First-principles data

Compound & Case & Method & Remark & Result \\
\hline
acid dissociation [GaF3(H2O)3] ⇌ [GaF3(OH)(H2O)]⁻ + H2O + H⁺ in aqueous solution & - & ωB97M-V/SMD//B3LYP-D4 with no outer waters and a literature proton hydration energy & this method missed its lab check; the method's mean absolute error on like measurements is 4.1 log units & −log K_a at 25 °C 2.0; standard molar Gibbs energy of reaction at 25 °C 11.7 kJ/mol \\
ionization of [Ti(C6H5O2)(OH)(H2O)4]²⁺ in water to H⁺ and the conjugate base [Ti(C6H4O2)(OH)(H2O)4]⁺ & ligand, in any protonation state: catecholate & r2SCAN-D4/SMD//B3LYP-D4 with no outer waters and a literature proton hydration energy & the same calculation in ωB97M-V/SMD missed its lab check; the method's mean absolute error on like measurements is 4.0 log units & −log K_a at 25 °C -4.9 \\
acid ionization [Sr(C6H4O2)(H2O)6](aq) ⇌ H⁺(aq) + [Sr(C6H4O2)(OH)(H2O)5]⁻(aq) & ligand, in any protonation state: catecholate & PBE0-D3(BJ)/SMD//B3LYP-D4 with 12 explicit outer waters & the same calculation in ωB97M-V/SMD missed its lab check; the method's mean absolute error on like measurements is 2.2 log units; a species often fell apart among outer waters & −log K_a at 25 °C 13.2 \\
[Cr(C4H4O6)(H2O)4]⁺ = [Cr(C4H3O6)(H2O)3] + H2O + H⁺ (aqueous) & ligand, in any protonation state: L-tartrate & LC-ωPBE-D3(BJ)/SMD//B3LYP-D4 with no outer waters and a literature proton hydration energy & the same calculation in ωB97M-V/SMD missed its lab check; the method's mean absolute error on like measurements is 4.1 log units & −log K_a at 25 °C -1.8 \\